{"formula": "monoclinic In3Al3PAs5", "sg": "#8", "case": "-4.5% uniaxial strain along [001]", "xc": "HSE06@PBE", "computed smallest direct gap [eV]": 1.312}
{"formula": "rhombohedral SnGe4SeTe4", "sg": "#160", "case": "+1.2% biaxial strain in the (0001) plane", "xc": "rVV10", "computed smallest direct gap [eV]": 0.732}